Simulation summary

hydrogen-terminated 4H-SiC(0001) with one Si-H bond per top-layer Si atom, etch step (*C)3Si• + CF4(g) → (*C)3SiF + CF3(g) (the dangling bond taking F from CF4), 0.98 nm² surface cell
functional: HSE06-D3(BJ)//r2SCAN+rVV10 with a CCSD(T) cluster correction
remark: this method missed its lab check on barriers; on the hexagonally stacked one of this polytype's two terraces; semilocal DFT tends to lower or remove radicals' barriers
ΔE‡ relative to the adsorbed reactants: 1.55 eV
E(TS) − E(separated reactants): 1.43 eV
reverse barrier from the adsorbed products: 2.74 eV

TaN in Fm-3m, freestanding 0.88-nm-thick (100)-oriented thin film, conduction along [011] at 300 K, 4 atomic planes thick
functional: RPBE on rescaled r2SCAN geometries
remark: not checked against measurements
ballistic conductance per unit width: 16.9 G₀/nm
ballistic conductance normalised to cross-sectional area: 1.48 ×10¹⁵ S/m²
ratio of ballistic conductance per cross-sectional area to that of the bulk: 0.914
fraction of bulk conductivity at the same constant scattering time: 0.807

Al on Si's site near the interface of pseudomorphic Si0.75Ge0.25 on Si(001), 2.0 Å into the Si from interface 1, at a site bonded to 4 Si, Fermi level at the VBM of Si0.75Ge0.25, against fcc Al and Si
functional: HSE06
remark: one site in one model; a hybrid's energy for a metal is a doubtful reference; not checked against measurements
E_f (q = -1): 1.07 eV

near-interface Ge vacancy in GeO2/Ge(001), 3.5 Å into the Ge from interface 1, Ge coordination 4
functional: HSE06
remark: one site in one model; a nearby site is lower; a lower state of another sort isn't counted; not converged with the cell's size; this method missed its lab check
effective U for charge state 0: 0.31 eV
effective U for charge state -1: 0.29 eV
effective U for charge state -2: 0.55 eV

barium-doped tetragonal HfO2 (space group P42/nmc) with Ba on 6.25% of its cation sites and compensating vacancies on 3.12% of its O sites, epitaxially strained to the (001) plane of the polar phase at 0% biaxial strain, in its own lowest-energy orientation, single Hf30Ba2O62 SQS
functional: r2SCAN+rVV10
remark: this method missed its lab check; the tetragonal cell is distorted, and is tetragonal only on average
ΔE vs. polar Pca21 film: 23.8 meV per formula unit

pristine Rh(111) slab, band of the scissor of NH2 bonded to two Rh (2 modes per cell) at the reacting site after the step N2H4 → NH2* + NH2* (N2H4 dissociates at its N-N bond), cell area 1.0 nm²
functional: rev-vdW-DF2
remark: not checked against measurements; the product may have lower forms
IR intensity per cell with the field normal to the surface: 50 km/mol

InAl3P4 in P-43m, Zr on In's site, an ordered alloy, with the pure elements as reservoirs
functional: HSE06
remark: a hybrid suits this metal reservoir poorly; not checked against measurements
ΔHf (EF = E_VBM + Eg/2): -0.15 eV
defect charge state q (EF at midgap): 1 e
defect formation energy at the valence band maximum (q = +1): -1.35 eV
defect formation energy at the valence band maximum (q = 0): 0.36 eV

YF3(s) in Pnma, etch reaction YF3(s) + 2 HCOOH(g) → YF(HCOO)2(g) + 2 HF(g)
functional: RPBE//r2SCAN+rVV10
remark: only r2SCAN+rVV10 has a lab check's verdict
ΔE_overall per atom removed: 2.37 eV

cleavage of ZrI4* into ZrI3* + I* on a D0₂₃ ZrAl3(110) slab terminated by Al
functional: harmonic transition-state theory on r2SCAN+rVV10//rev-vdW-DF2
remark: the same calculation in rev-vdW-DF2 missed its lab check on barriers
log10(kf/s⁻¹) at 200 °C: 6.3
log10(kf/s⁻¹) at 300 °C: 7.5
log10(kf/s⁻¹) at 400 °C: 8.3
300 °C reverse rate constant per site at unit coverages, log10(k/s⁻¹): 7.6
log10 of the reactive sticking coefficient at 300 °C: 0.0

bare α-Al2O3(1-102), ordered monolayer of the carboxylic acid C7H6O2 (R-COOH → RCOO* + H*, R = phenyl, H* on a surface anion), 2.74 molecules per nm², 2 per cell
functional: rev-vdW-DF2
remark: this kind of calculation missed its lab check
z_max(molecules) − z_max(uncoated surface), excluding H atoms: 4.7 Å

non-crystalline SnO2, reaction Sn-O + NH3 → Sn-NH2 + H-O of one molecule with one Sn-O bond, initial state with the molecule next to one typical site: 2.07 Å bond, target Sn with 5 O neighbors, leaving O with 3 Sn neighbors, angles to the bond 113° and 128°
functional: r2SCAN+rVV10
remark: a learned potential made the glass; other bonds change too
Bader charge on the attacked Sn atom: 2.55 e
net Bader charge on the departing O: -1.24 e
net Bader charge on the reacting molecule's N: -1.45 e
q_Bader(transferred H): 0.52 e

a single Si adatom on Au(100)
functional: RPBE
remark: the same calculation in r2SCAN+rVV10 missed its lab check on barriers
hopping diffusion barrier E_hop along the lowest-barrier direction: 0.975 eV